Computed values

Q: What does HSE06 give for wurtzite ZnO doped with 8.33% Mg on the cation sites (zero stress, single Zn44Mg4O48 SQS, monodomain state) (remark: not checked against measurements)?
A: The stress-form piezoelectric constant (e33) is 1.20 C/m², the stress-form piezoelectric constant (e31) is -0.57 C/m², the stress-form piezoelectric constant (e15) is -0.44 C/m² and the e31,f is -1.15 C/m².

Task: estimate the r2SCAN result for wurtzite-structure AlN containing 8.33 at.% zinc and 8.33 at.% silicon relative to total cations ((0001) film, biaxial strain ε = -1%, one Al40Zn4Si4N48 quasirandom cell, no domain walls) (remark: not checked against measurements).
Answer: stress-form piezoelectric constant (e33) 1.17 C/m², stress-form piezoelectric constant (e31) -0.62 C/m², stress-form piezoelectric constant (e15) -0.37 C/m² and e31,f -0.93 C/m²

Task: estimate the HSE06 result for wurtzite-structure GaN containing 8.33 at.% lithium and 8.33 at.% niobium relative to total cations (zero stress, single Ga40Li4Nb4N48 SQS, monodomain state) (remark: not checked against measurements).
Answer: stress-form piezoelectric constant (e33) 0.72 C/m², stress-form piezoelectric constant (e31) -0.40 C/m², stress-form piezoelectric constant (e15) -0.20 C/m² and e31,f -0.63 C/m²

Q: What does LDA give for the polar Pca2₁ phase of Hf0.5Zr0.5O2 with 6.25 cat.% Pb and compensating vacancies on 3.12% of O sites (at zero stress, single quasirandom Hf15Zr15Pb2O62 supercell without domain walls, tensor axes: 1 long axis, 3 along P (P = 0 in fluorite)) (remark: not checked against measurements)?
A: The stress-form piezoelectric constant (e33) is -1.51 C/m², the stress-form piezoelectric constant (e31) is -1.26 C/m², the stress-form piezoelectric constant (e32) is -1.70 C/m², the stress-form piezoelectric constant (e15) is -0.14 C/m² and the stress-form piezoelectric constant (e24) is 0.67 C/m².

Task: estimate the r2SCAN result for polar orthorhombic (Pca21) HfO2 with Sc on 3.12% of the cation sites and Ta on 3.12% of the cation sites (stress-free, one quasi-random Hf30ScTaO64 cell, single domain, axis 1 the long one and 3 along the polarization as counted from fluorite) (remark: not checked against measurements).
Answer: stress-form piezoelectric constant (e33) -1.27 C/m², stress-form piezoelectric constant (e31) -1.92 C/m², stress-form piezoelectric constant (e32) -1.48 C/m², stress-form piezoelectric constant (e15) -0.31 C/m² and stress-form piezoelectric constant (e24) 0.63 C/m²

Task: estimate the PBEsol result for polar o-Hf0.5Zr0.5O2 with 12.5% of the cations replaced by Ti (at zero stress, single quasirandom Hf14Zr14Ti4O64 supercell without domain walls, tensor axes: 1 long axis, 3 along P (P = 0 in fluorite)) (remark: not checked against measurements; functionals disagree widely).
Answer: stress-form piezoelectric constant (e33) -2.06 C/m²

Task: estimate the PBEsol result for Sc-substituted wurtzite GaN (41.7% of all cation sites) with neighboring c-plane cation layers filled one by one (relaxed lattice, Ga28Sc20N48 simulation cell, single ferroelectric domain) (remark: not checked against measurements).
Answer: stress-form piezoelectric constant (e33) 1.09 C/m², stress-form piezoelectric constant (e31) -0.38 C/m², stress-form piezoelectric constant (e15) -0.33 C/m² and e31,f -0.88 C/m²

Task: estimate the LDA result for polar orthorhombic (Pca21) ZrO2 with Er on 6.25% of the cation sites and compensating vacancies on 1.56% of the O sites ((001) film at -2% biaxial strain, one quasi-random Zr30Er2O63 cell, single domain, axis 1 the long one and 3 along the polarization as counted from fluorite) (remark: not checked against measurements; functionals disagree widely).
Answer: stress-form piezoelectric constant (e33) -1.08 C/m²